Simulation summary

Compound  Case  Functional  Remark  Result
non-crystalline In-Ga oxide of metal composition In:Ga = 1:1  Ga atom (bonded to 4 O; 3.43 Å from the defect) at an O vacancy (charge 0; the missing O was bonded to 3 In and 1 Ga; nearest metals In at 1.7 Å, In at 2.0 Å, In at 2.4 Å, Ga at 2.4 Å and Ga at 3.4 Å)  LAK on r2SCAN geometries  such values missed their lab check; a learned potential made the glass  NQCC C_Q for Ga-71 17.5 MHz
gaseous Zn(OiPr)  name: isopropoxozinc  binary-encounter-Bethe (BEB) theory on G0W0 levels//ωB97X-D3(BJ)  not checked against measurements  electron energy at the ionization cross section maximum 81 eV
the gas-phase silylation SnCl4 + Si2Cl6 → Sn(SiCl3)Cl3 + SiCl4  -  transition-state theory with Eckart tunneling on PW6B95-D3(BJ)//ωB97X-D3(BJ)  not checked against measurements  log10 k_HPL at 100 °C (k in cm³/molecule/s) -48.5; log10 k_HPL at 200 °C (k in cm³/molecule/s) -41.5; log10 k_HPL at 300 °C (k in cm³/molecule/s) -36.9; log10 k_HPL at 400 °C (k in cm³/molecule/s) -33.6
amorphous 1:1:4 indium-gallium-zinc oxide  O atom (bonded to 1 In, 1 Ga and 1 Zn at 1.81 to 2.06 Å), pristine, quenched model 5  r2SCAN  such values missed their lab check; a learned potential made the glass  ¹⁷O QCC (C_Q) 4.93 MHz; EFG tensor asymmetry 0.43